Computed values

compound	symmetry	system	functional	remark	energy of solution ΔE_sol (ZPE not included) [eV]
Ni	Fm-3m	carbon interstitial, ferromagnetic state, energetically preferred site, 6-fold Ni-coordinated C, diamond as the carbon reference state	PBEsol on rescaled RPBE geometries	the same calculation in RPBE missed its lab check on heats of solution	0.59